Computed values

## CsGdMnSe3 (space group Cmcm), neutral Cs vacancy, 36-atom cell
PBEsol results
remark: not the ground state
net spin moment of the cell: 71 μB
largest spin moment on one atom: 7.016 μB

## orthorhombic Sn$_{2}$AuAgSc$_{2}$S$_{8}$ (space group Imm2)
r2SCAN results
highest zone-centre vibration of the computed cell: 361.3 cm⁻¹
energy of mixing from ScAgSnS4 and ScAuSnS4 in the Imma structure: -0.226 meV/atom